Simulation summary

When ScIn₅Sb₂Te₄ [P1] is calculated with DFT (r2SCAN), the mean interatomic distance between indium and its 6 nearest neighbouring atoms is 3.116 angstrom.
We ran DFT (r2SCAN) on InFeTa₂O₈ [Cm] and found that its mean interatomic distance between indium and its 6 nearest neighbouring atoms is 2.148 angstrom and its mean interatomic distance between iron and its 6 nearest neighbouring atoms is 2.080 angstrom.
We ran DFT (r2SCAN) on Pd6In5Sn3 [Cm] and found that its mean interatomic distance between indium and its 6 nearest neighbouring atoms is 2.826 angstrom and its mean interatomic distance between tin and its 6 nearest neighbouring atoms is 2.797 angstrom.
When Ag₂InGaGeO₆ [C2] is calculated with DFT (r2SCAN), the mean interatomic distance between indium and its 6 nearest neighbouring atoms is 2.164 angstrom and the mean interatomic distance between gallium and its 6 nearest neighbouring atoms is 2.016 angstrom.
When ordered In₀.₆Al₀.₄As [C2/m] is calculated with DFT (r2SCAN), the mean interatomic distance between indium and its 6 nearest neighbouring atoms is 2.838 angstrom.
When ScGa₂InO₆ [C2/c] is calculated with DFT (r2SCAN), the mean interatomic distance between indium and its 6 nearest neighbouring atoms is 2.192 angstrom.
We ran DFT (r2SCAN) on ordered Al₀.₂₅In₀.₇₅P [Cmce] and found that its mean interatomic distance between indium and its 6 nearest neighbouring atoms is 2.752 angstrom.
When Fe₃In₄ [C2/m] is calculated with DFT (PBEsol), the mean interatomic distance between indium and its 6 nearest neighbouring atoms is 2.767 angstrom.
We ran HSE06+D3 on ordered In₀.₅Ga₀.₅AlS₂Se [Cm] and found that its mean interatomic distance between indium and its 6 nearest neighbouring atoms is 2.639 angstrom and its mean interatomic distance between gallium and its 6 nearest neighbouring atoms is 2.524 angstrom.
When Zn₂AlIn₂MnS₈ [C2/m] is calculated with DFT (r2SCAN), the mean interatomic distance between indium and its 6 nearest neighbouring atoms is 2.589 angstrom and the mean interatomic distance between aluminum and its 6 nearest neighbouring atoms is 2.448 angstrom.
We ran DFT (PBEsol) on TlIn7Te4 [Cm] and found that its mean interatomic distance between indium and its 6 nearest neighbouring atoms is 3.133 angstrom and its mean interatomic distance between thallium and its 6 nearest neighbouring atoms is 3.218 angstrom.
We ran r2SCAN+D3(BJ) on InGaAl2Se6 [Cm] and found that its mean interatomic distance between indium and its 6 nearest neighbouring atoms is 2.745 angstrom and its mean interatomic distance between gallium and its 6 nearest neighbouring atoms is 2.630 angstrom.
When Y₃Sc₂InN₆ [Pmm2] is calculated with DFT (r2SCAN), the mean interatomic distance between indium and its 6 nearest neighbouring atoms is 2.376 angstrom.